Computed values

GeSSe [P3m1] was studied in optB88-vdW, where its C44 equals 9.08 GPa and its ν (Hill average) equals 0.278. Within vdW-DF-cx, ScInO$_3$ [P3m1] (+2.4% (11$\bar{2}$0) biaxial strain, out-of-plane dimension fixed) is found to have a computed min. direct gap of 1.865 eV.